{"compound": "Zn2MoSiN4", "space_group": "Pm", "method": "r²SCAN", "volumetric mass density [g/cm³]": 6.15, "energy relative to competing phases [meV per atom]": 145, "atomization energy per atom [eV/atom]": 4.61, "density of states at the Fermi level [per eV per atom]": 0.05}
{"compound": "RhGa3P2", "space_group": "Cmc21", "method": "r2SCAN+rVV10", "magnetic moment per atom [Bohr magnetons per atom]": 0.00}
{"compound": "Ca2FeN3", "space_group": "C2/c", "method": "r²SCAN", "maximum local magnetic moment [Bohr magnetons]": 2.18, "volume magnetization μ_0M [T]": 0.00, "FM stabilisation energy against the most favourable competing order [meV per magnetic atom]": -22}
{"compound": "AlMo3O6", "space_group": "C2/m", "method": "r²SCAN", "magnetic moment per atom [Bohr magnetons per atom]": 0.00}